First-principles data

a-InGaZnO (In:Ga:Zn = 10:1:1), O atom (bonded to 3 In and 1 Ga; 2.89 Å from the defect) at interstitial H (charge +1; as a hydroxyl; nearest metals In at 2.6 Å, In at 2.7 Å, In at 2.8 Å, Ga at 3.0 Å and In at 3.2 Å); LAK on r²SCAN geometries (remark: such values missed their lab check; a learned potential made the glass); ¹⁷O quadrupole coupling C_Q (eQV_zz/h) -2.23 MHz
bilayer of a-Al₂O₃ on top of a-In₃GaZn₂O₈, Al atom (bonded to 5 O at 1.82 to 2.06 Å; 2.3 Å from the defect's centre; 5.5 Å into the amorphous Al2O3 from the interface) at an O vacancy (charge +2; 4.2 Å into the amorphous Al2O3 from the interface) in a stack; HSE06 ΔSCF (remark: atoms' shifts narrowly missed their lab check; one small model of the interface; includes a wider rearrangement of the stack; the frozen core made Al's shifts 12% off in test molecules); defect-induced shift in the Al 2p binding energy of the same atom 0.74 eV